First-principles data

crystal & system & method & remark & Gibbs energy of activation at 80 °C taken as the largest increase from the reactants or any preceding minimum [kJ mol⁻¹] & log10(k_Eyring/s⁻¹) per bond at 80 °C with 1 mol/L etchant & Gibbs energy of activation at 160 °C taken as the largest increase from the reactants or any preceding minimum [kJ mol⁻¹] & log10(k_Eyring/s⁻¹) per bond at 160 °C with 1 mol/L etchant \\
\hline
acid hydrolysis of the Si-C bond of SiF3-CH2Cl by H3O⁺ in water (cluster model of an as-deposited or plasma-treated low-k film) & 3 additional explicit H₂O, etchant at 1 mol L⁻¹, associative reaction path & ωB97M-V/SMD//B3LYP-D4 & this method missed its lab check; the change with temperature is unreliable; probably too high, as the hydronium must stay beside the bond & 191.6 & -15.5 & 208.7 & -12.2 \\